Computed values

We ran DFT-HSE06 on ZnSe2 (space group P-421m) and found that its calculated smallest valence-to-conduction band separation at the same k-point is 2.49 eV and its calculated energy gap including spin-orbit interaction is 2.02 eV. When ilmenite-type lithium metaarsenate is calculated with DFT-HSE06, the calculated smallest valence-to-conduction band separation at the same k-point is 6.12 eV. When SnPb$_{3}$Te$_{4}$ (space group P4/mmm, No. 123) is calculated with DFT-HSE06, the calculated smallest valence-to-conduction band separation at the same k-point is 0.65 eV. When SrAl2Se4 (space group Fddd) is calculated with DFT-HSE06, the calculated smallest valence-to-conduction band separation at the same k-point is 3.94 eV. We ran DFT-HSE06 on Zn$_{2}$BiNa$_{3}$O$_{6}$ (space group C2/m, No. 12) and found that its calculated smallest valence-to-conduction band separation at the same k-point is 2.91 eV. When YRbTe$_{2}$ (space group P6$_{3}$/mmc, No. 194) is calculated with DFT-HSE06, the calculated smallest valence-to-conduction band separation at the same k-point is 2.91 eV. We ran DFT-HSE06 on Cu2MgSiSeS3 (space group Pmn21) and found that its calculated smallest valence-to-conduction band separation at the same k-point is 2.79 eV and its calculated energy gap including spin-orbit interaction is 2.74 eV. When SrMg2N2 (space group P-3m1) is calculated with DFT-HSE06, the calculated smallest valence-to-conduction band separation at the same k-point is 2.96 eV. We ran DFT-HSE06 on K2Pb3MnO8 (space group R3m) and found that its calculated smallest valence-to-conduction band separation at the same k-point is 1.31 eV, its ρ is 5.91 g/cm³ and its energy relative to competing phases is 95 meV atom⁻¹. When double perovskite SnMgLa$_{2}$O$_{6}$ is calculated with DFT-HSE06, the calculated smallest valence-to-conduction band separation at the same k-point is 6.07 eV, the ρ is 6.63 g/cm³ and the energy relative to competing phases is 1 meV atom⁻¹. We ran DFT-HSE06 on hexagonal GaYO$_{3}$ (space group P6$_{3}$cm, No. 185) and found that its calculated smallest valence-to-conduction band separation at the same k-point is 4.76 eV. We ran DFT-HSE06 on dimorphite (As4S3) (space group Pnma) and found that its calculated smallest valence-to-conduction band separation at the same k-point is 2.71 eV. We ran DFT-HSE06 on Al$_{2}$MgGeN$_{4}$ (space group I$\bar{4}$2m, No. 121) and found that its calculated smallest valence-to-conduction band separation at the same k-point is 4.70 eV. We ran r²SCAN+U on V$_{6}$O$_{11}$ (space group P$\bar{1}$, No. 2) and found that its calculated smallest valence-to-conduction band separation at the same k-point is 0.47 eV. We ran r²SCAN+U on CrV3O6 (space group P1) and found that its calculated smallest valence-to-conduction band separation at the same k-point is 1.16 eV. When perovskite gadolinium orthogallate is calculated with DFT-HSE06, the calculated smallest valence-to-conduction band separation at the same k-point is 5.73 eV.